Within transition-state theory on optB88-vdW//r2SCAN+rVV10 (no better than guessing on published processes), the initial uptake of tricarbonyl(cycloheptatriene)molybdenum after the inhibitor 3-hexyne (100 Pa; a layer with a one-molecule gap in each cell wherever it stays) on adsorbate-free W(110) against non-crystalline Si3N4 with 4.3 NH2 and 4.3 NH per square nanometre (precursor supplied at 10 Pa) (remark: r2SCAN+rVV10 missed its lab check on sticking probabilities; first steps on ideal surfaces, not a film's selectivity; one patch of a glass that a learned potential made; the slab has a lower form; this approach missed its lab check on selectivity; uptake on W(110) is rough) is found to have a decadic logarithm of the uptake rate ratio r(W(110))/r(Si3N4) at 150 °C of 8.1, a decadic logarithm of the uptake rate ratio r(W(110))/r(Si3N4) at 250 °C of 5.9 and a decadic logarithm of the uptake rate ratio r(W(110))/r(Si3N4) at 350 °C of 4.5.